Calculated properties

With ωB97M-V/SMD//B3LYP-D4, we obtain for oxidation of the Si-C bond of Si(OH)F2-CH3 (model cluster, low-k organosilicate) by aqueous PAA (3 additional explicit water molecules, 1 M etchant, stepwise oxidation) (remark: this method missed its lab check; probably too high, as this functional overestimates saddles with a long O-O bond) an activation free energy at 25 °C (largest rise from the reactants or any earlier minimum) of 134.3 kJ/mol, a log10 of the reaction rate per bond in 1/s from the Eyring equation at 25 °C with 1 M etchant of -10.7 and a log_10 of the per-bond second-order Eyring rate constant (M⁻¹ s⁻¹) at 25 °C in the dilute limit of -10.7.
Calculations on an extra silver atom in H-free silicon oxycarbide glass containing 9% C (q = 0, ensemble mean over amorphous models, lowest-energy site in each) with HSE06 on r²SCAN geometries (remark: not checked against measurements; the glass is a bond-switching model) yield a solution energy relative to a free Ag atom of 0.13 eV.
Calculations on N on O's site in bixbyite In2O3 (Ia-3) (net spin 1 μB at charge 0 and 0 μB at charge -1) with hybrid DFT (HSE06) (remark: the host also self-traps holes; such barriers missed their lab check, and real ones can be far lower) yield a classical hole-capture energy barrier from the crossing of the configuration-coordinate curves, initial charge -1 of 0.47 eV and a Marcus barrier height for hole trapping at the defect with charge -1 of 0.20 eV.
With rev-vdW-DF2, we obtain for an ordered monolayer of the amine C10H6F17N (R-NH2 → RNH2*, R = 1H,1H,2H,2H-perfluorodecyl) on bare (0001) surface of θ-TaN ending in an Ta layer (molecules packed at 3.36 per nm², 1 to a cell) (remark: this kind of calculation missed its lab check; such changes were mostly too negative) a work function shift relative to the uncoated surface of -1.41 eV.
Calculations on the nearest metal to an H on metal at an O vacancy holding one H (charge +1) in amorphous In-Ga-Zn-O (In:Ga:Zn = 1:4:1) with HSE06 ΔSCF on r²SCAN geometries (remark: not checked against measurements; a learned potential made the glass; without the cell's charged background, about 0.2 eV higher per unit of positive charge) yield a site-averaged Ga 2p CLS (21 Ga sites, site BE minus mean Ga BE in the defect-free film) of 0.14 eV, a lower end of the range of Ga 2p binding-energy shifts ΔEb at 21 Ga sites (zero at the Ga mean of the film without defects) of -0.52 eV, a highest gallium 2p binding-energy shift among the 21 sites occupied by gallium, with that element's mean in the defect-free film taken as zero of 0.72 eV, a site-averaged gallium 2p core-electron binding energy shift (ΔCEBE) for the 14 sites bonded to 3 oxygen and 1 hydrogen atoms, relative to the gallium mean in the defect-free film of 0.24 eV and a site-averaged gallium 2p core-electron binding energy shift (ΔCEBE) for the 7 sites bonded to 4 oxygen and 1 hydrogen atoms, relative to the gallium mean in the defect-free film of -0.06 eV.
With LAK on r²SCAN geometries, we obtain for a Zn atom (bonded to 4 O; 3.39 Å from the defect) at an O vacancy with one H 2.2 Å away (charge -1; as H on metal; the missing O was bonded to 1 In, 1 Ga and 2 Zn; the metals nearest to the vacant site are Ga at 1.7 Å, Zn at 1.8 Å, Zn at 2.3 Å, In at 2.4 Å and Zn at 2.9 Å) in melt-quenched amorphous InGaZnO4 (quench rate 3 K/ps) (remark: such values missed their lab check; a learned potential made the glass; metals trap two of the electrons, and in HSE06 such forms are almost never as stable as charge +1) a QCC C_Q for Zn-67 of -24.9 MHz.
With DFT (r2SCAN), we obtain for an O atom (bonded to 3 Ga; 3.65 Å from the defect) at an O vacancy (charge 0; the missing O was bonded to 3 Ga; nearest metals Ga at 1.7 Å, Ga at 1.7 Å, Ga at 2.1 Å, Ga at 3.1 Å and Ga at 3.2 Å) in a-Ga2O3 (remark: such values missed their lab check; a learned potential made the glass) a ¹⁷O NMR quadrupolar coupling parameter C_Q of 4.77 MHz and an electric-field-gradient (EFG) asymmetry η of 0.47.
Calculations on a Ti atom (bonded to 5 N at 1.93 to 2.16 Å and 1 F at 2.45 Å; bonded to the added F; 2.2 Å into the electrode from the electrode's outer plane) at interstitial F (2.4 Å into the electrode from the electrode's outer plane) in a stack of metal-insulator-metal stack of monoclinic (010) ZrO2 with (001) TiN electrodes and an additional oxygen dose of 5.5 × 10¹⁴ atoms/cm² with PBEsol ΔSCF on r²SCAN geometries (remark: atoms' shifts narrowly missed their lab check; one small model of the interface; includes a wider rearrangement of the stack; atoms move off their sites) yield a Ti 2p3/2 core-electron binding energy (CEBE) from the Fermi level, with one-line calibration to experiment of 455.48 eV, a Ti 2p BE shift vs. the mean BE inside the defect-free electrode of -0.01 eV, a Ti 2p ΔBE (initial-state part, ref. mean BE inside the electrode without the defect) of -0.07 eV and a final-state contribution to the Ti 2p core-level shift relative to the mean line inside the electrode without the defect of 0.06 eV.